CoGeNiSi (space group Pm, #6)
functional: LAK
density of electronic states g(E) within roughly 0.2 eV on either side of the Fermi level: 0.293 states/eV per atom

AuSbTe2 (space group Cmmm, #65)
functional: r²SCAN
density of electronic states g(E) within roughly 0.2 eV on either side of the Fermi level: 0.462 states/eV per atom

P2TeZr2 (space group Immm, #71)
functional: PBEsol
density of electronic states g(E) within roughly 0.2 eV on either side of the Fermi level: 0.214 states/eV per atom

IrSi2Ti2 (space group P4/mbm, #127)
functional: LDA
density of electronic states g(E) within roughly 0.2 eV on either side of the Fermi level: 0.523 states/eV per atom

PdPtSi2 (space group P4mm, #99), -0.5% strain applied along the [100] axis
functional: HSE03
density of electronic states g(E) within roughly 0.2 eV on either side of the Fermi level: 0.149 states/eV per atom
ΔE vs. the undeformed cell: 0.006 meV atom⁻¹
uniaxial tensile stress (negative in compression): -0.212 GPa

BrCl5Cs2Ru (space group I4mm, #107), -1.5% strain applied along the [100] axis
functional: AM05
density of electronic states g(E) within roughly 0.2 eV on either side of the Fermi level: 0.762 states/eV per atom
spin polarization around the Fermi energy: -99.98 %
largest atomic spin magnetic moment: 1.409 μ_B

Bi2Se3 (space group R-3m)
functional: MGGAC
remark: doubtful: the average over energy may be far from the value at the Fermi level itself, and can even change the other way
density of electronic states g(E) within roughly 0.2 eV on either side of the Fermi level: 0.169 states/eV per atom

BiIn (space group P4/nmm, #129)
functional: LDA
remark: doubtful: the k-mesh, or the interpolation on it, may be too coarse
density of electronic states g(E) within roughly 0.2 eV on either side of the Fermi level: 0.271 states/eV per atom
average electron speed at the Fermi level: 6.763 10⁵ m/s

CrRh (space group Pmma, #51)
functional: OFR2
density of electronic states g(E) within roughly 0.2 eV on either side of the Fermi level: 1.022 states/eV per atom
average electron speed at the Fermi level: 3.485 10⁵ m/s

MoRu2Ti (space group P4/mmm, #123), ε_biax = +1.6% in the (100) plane
functional: AM05
remark: doubtful: the average over energy may be far from the value at the Fermi level itself, and can even change the other way
density of electronic states g(E) within roughly 0.2 eV on either side of the Fermi level: 0.787 states/eV per atom

B4MgMn2Mo (space group Pmmm, #47)
functional: WC
density of electronic states g(E) within roughly 0.2 eV on either side of the Fermi level: 0.522 states/eV per atom

AlCaIn2Mn (space group P4/mmm, #123)
functional: HSE06
remark: not the ground state; doubtful
density of electronic states g(E) within roughly 0.2 eV on either side of the Fermi level: 0.162 states/eV per atom